Computed values

* La$_{2}$RuGa$_{10}$ in I4/mmm, no. 139: MACE-MPA-0 (machine-learned potential) atomic volume 20.1 A^3/atom